According to RPBE, Ru2PtNi (P4/mmm) has a DOS within ~0.2 eV of E$_F$ of 1.796 states/eV per atom, a mean Fermi speed of 2.832 10⁵ m/s, a shear modulus (VRH average) of 121.0 GPa, an isotropic Young's modulus in the Voigt–Reuss–Hill (VRH) scheme of 313.4 GPa, a C11 of 392.0 GPa and a C12 of 179.7 GPa. At the PBE+D3(BJ) level, Se (selenium) (P3$_1$21) (+3% biaxial strain parallel to (0001)) shows a lowest zone-centre optic mode frequency (negative when imaginary) of 117.9 1/cm. At the vdW-DF-cx level, GaSb$_3$Se$_2$Te$_4$ (Cm) shows a volume per atom of 29.8 Å³/atom. According to PET-OMat-S (machine-learned potential), ordered Pd$_2$Ge$_{0.5}$Si$_{0.5}$ (P-6m2) has a volume per atom of 14.9 Å³/atom. According to optB86b-vdW, WGa$_3$Sc$_3$O$_{12}$ (R3) (with the lattice vectors of In$_3$Ga$_3$WO$_{12}$) (remark: doubtful) has an effective mass of electrons of 3.74 mₑ. According to PW91, SnRuPb$_2$O$_6$ (I4/m) has a magnetic moment of 0.20 μ_B/atom. According to DFT (PBEsol), Si$_6$Ge$_3$CSn$_2$ (P1) (+1% biaxial strain parallel to (010)) has a volume per atom of 20.8 Å³/atom. At the r2SCAN meta-GGA level, V$_2$H (divanadium hydride) (C222) (-0.8% biaxial strain parallel to (100)) shows a longest V bond length in the first coordination shell of 1.769 Å and a (100) out-of-plane strain of 0.789 %. At the SCAN level, La2PdZn (P4/mmm) shows a DOS within ~0.2 eV of E$_F$ of 0.790 states/eV per atom and a mean Fermi speed of 4.426 10⁵ m/s. According to r2SCAN+rVV10, SnGeSSe (Pm) has an effective mass of electrons of 0.48 mₑ. At the optB86b-vdW level, an atomically thin sheet of PtHfS$_2$Te$_2$ (remark: doubtful) shows a work function of 4.64 eV. According to DFT (PBE), Ba4Bi2PN (Amm2) has an E$_f$ of -0.65 eV/atom. At the DFT (PBE) level, Sn$_2$NiLi$_2$ (I4$_1$/amd) shows a lattice constant a of 4.408 Å and a lattice constant c of 18.87 Å. Measurements on unstrained CrTe (B8_1 (NiAs type), P63/mmc) find a saturation moment per atom of 1.23 μB (given as 2S). According to DFT (PBEsol), NiAs-type chromium monotelluride (+2.4% equibiaxial strain in (11-20), other strain components zero) has a magnetic moment of 1.82 μ_B/atom. At the DFT (PBEsol) level, an atomically thin sheet of WNbS$_2$Se$_2$ (-0.5% uniaxial strain along the shortest lattice vector) shows a lattice constant a of 3.278 Å, a lattice parameter b of 5.724 Å, a mean distance to the closest neighbouring atom of 2.451 Å, a distance between the outermost atomic planes of 3.253 Å, a shortest W nearest-neighbour distance of 2.397 Å and a longest W bond length in the first coordination shell of 2.539 Å. At the r2SCAN meta-GGA level, CoRuSi$_4$ (R-3m) shows a computed band gap of 0.00 eV.